AgCu₂Bi₄ in R-3m (6 GPa) was studied in DFT-PBEsol, where its calculated band gap equals 0.00 eV.

Nd2ScNO3 in I4mm was studied in PBEsol+U+SOC, where its mean electron effective mass equals 0.41 electron masses.

Y₃CoZn₂ in P4/mmm was studied in DFT (r2SCAN), where its spin polarisation near the Fermi level equals -6.46 % and its largest spin moment on one atom equals 1.538 μB.

Within DD-r2SCANH, BaHfAs₂O₈ in P-3m1 is found to have a calculated smallest direct gap of 7.583 eV.

Ga7AlTeSe7 in P3m1 (at 1 GPa) was studied in HSE06+D3, where its lattice constant a equals 3.776 Å, its lattice constant c equals 32.12 Å, its density equals 5.006 g/cm³, its mean distance to the nearest neighbour equals 2.457 Å, its shortest distance from Al to its first shell of neighbours equals 2.445 Å and its longest distance from Al to its first shell of neighbours equals 2.485 Å.

Na₂PtS₂ in Immm was studied in SCAN (remark: doubtful: it includes the strain energy of another functional's geometry), where its formation energy equals -1.06 eV per atom.

TaMoCo₁₀ in R-3 was studied in DFT-PBEsol, where its lattice constant a equals 4.356 Å, its lattice constant c equals 24.38 Å, its density equals 10.77 g/cm³ and its mean distance to the nearest neighbour equals 2.445 Å.

BiGa₂FeO₆ in R3 was studied in DFT (LDA) (remark: not the ground state; doubtful: it includes the strain energy of another functional's geometry), where its formation energy equals -1.70 eV per atom.

PdFeOTe in Pmmn (up-down-up-down spin configuration) was studied in DFT-PBEsol, where its net magnetic moment equals 0.00 μB per atom.

MgHfZnCd in Pmmm was studied in DFT (r2SCAN), where its volume equals 19.0 Å³ per atom.

Within mBEEF, FePd₄Au in Pmmm (up-down-up-down spin configuration) is found to have a largest spin moment on one atom of 3.501 μB and an energy relative to the parallel start of 120.7 meV per Fe atom.

WSb₂ in I4/mcm was studied in rev-vdW-DF2, where its density of states within about 0.2 eV of the Fermi level equals 0.738 states/eV per atom.

Within SevenNet-0 (machine-learned potential), Ta₂Pd₃Pt₃ in Pmmm is found to have a shear modulus (Hill average) of 51.82 GPa, a Young's modulus (Hill average) of 144.9 GPa, a Poisson's ratio (Hill average) of 0.398, a longitudinal speed of sound in a polycrystal of 4.285 km/s, a transverse speed of sound in a polycrystal of 1.765 km/s and an elastic Debye temperature of 237.0 K.

Within DFT (LDA), Li2PtH6 in Fm-3m (-2% uniaxial strain along [110]) is found to have an energy relative to the unstrained cell of 0.825 meV/atom and a uniaxial stress, positive in tension of -1.548 GPa.

Within DFT (r2SCAN), PdSn₄ in Ccce (+3% (001) biaxial strain) (remark: doubtful) is found to have a density of states within about 0.2 eV of the Fermi level of 0.334 states/eV per atom and an energy relative to the unstrained cell of 7.544 meV/atom.

LaScAl₂O₆ in P-3m1 was studied in DFT-PBEsol, where its formation energy equals -3.20 eV per atom.